First-principles data

crystal & case & functional & remark & infrared intensity (per cell, field normal to the surface) [km/mol] \\
\hline
α-cristobalite SiO2(101) with 4.9 single silanols per nm² & band of the bend of OH bonded to Si (mixed with the Si-O stretch of OH bonded to Si; motion of the slab's own bonds; 3 modes per cell) at the reacting site before the step O-H* + Hf(OMe)4 → O-Hf(OMe)3* + MeOH, 1.6 nm² cell & PBEsol & not checked against measurements & 44 \\